First-principles data

We ran r2SCAN on ZrSc2O5 [P2_1/c] and found that its volume is 11.7 Å3/atom. When K3AlGe2Ta4O17 [C2/m] is calculated with r2SCAN, the volume is 11.5 Å3/atom. When ZrNiMgO4 [P2_1/c] is calculated with r2SCAN+U, the volume is 10.9 Å3/atom. When WNiSiO6 [P2] is calculated with r2SCAN+U, the volume is 11.5 Å3/atom.